Calculated properties

[SevenNet-l3i5 (machine-learned potential)] trigonal Co2 Fe3 Ni1 (P-3m1) (remark: without LO-TO splitting): maximum zone-center phonon frequency (no LO-TO splitting) = 261 cm^-1